According to GGA-PBEsol, a neutral Cu interstitial in chalcopyrite CuAlSe2 (I-42d) (32-atom cell) has a largest shift of a host atom of 0.349 Å.
At the r²SCAN level, the (1 0 0) surface plane of NbAsP (C2/m) (7.9 Å film) shows a work function of 3.82 eV.
At the GGA-PBE level, the (0 1 0) surface plane of Cd₃SSeTe (Imm2) (4.4 Å film) shows a mean distance to the nearest neighbour of 2.577 Å, a distance between the film's outermost nuclei of 4.262 Å and a shortest distance between two atoms of 2.465 Å.
According to GGA-PBE, covellite CuS has a lattice constant a of 3.804 Å and a lattice constant c of 16.49 Å. In experiments on it, a = 3.792, c = 16.34 Å (covellite, 298 K, X-ray diffraction).